formula & case & method & remark & result \\
\hline
tetragonal MgF₂ & Si atom occupying a F lattice site & HSE & - & shortest Si–Mg bond length, q = -3 2.38 Å; Si displacement from the ideal lattice site, charge state -3 1.36 Å \\
homogeneous gas reaction in which Ni(CO)₃ oxidatively adds SiH₄ to afford NiH(SiH₃)(CO)₃ & - & ωB97X-D3(BJ) & a species has a lower, rearranged form & d(Si–H) of the broken bond in the product 3.78 Å; BO_Mayer(Si–H) of the broken bond in the product 0.10; Ni–Si internuclear separation for the product's new bond 2.29 Å; Mayer bond order between the newly bonded Ni and Si atoms in the product 0.73; Ni–H internuclear separation for the product's new bond 1.49 Å; Mayer bond order between the newly bonded Ni and H atoms in the product 0.70 \\